First-principles data

According to hybrid DFT (HSE06), the Bi_Ge defect in tetragonal zinc orthogermanate (Zn2GeO4) (I4_1/amd, #141) (site fraction 1/4) has a computed gap between filled and empty levels of 0.000 eV. According to hybrid DFT (HSE06), the neutral V_Ti defect in tetragonal ordered Zr0.5Ti0.5GeTe (P4mm, #99) (24-atom host supercell) has a computed gap between filled and empty levels of 0.000 eV. At the AM05 level, Ti6Ga2O (Fm-3m) shows a computed gap between filled and empty levels of 0.050 eV. At the hybrid DFT (HSE06) level, the neutral V_Sc defect (site 1 of 3) in monoclinic ordered YSc1.5In0.5N3 (Pm, #6) (24-atom host supercell) shows a computed gap between filled and empty levels of 0.000 eV.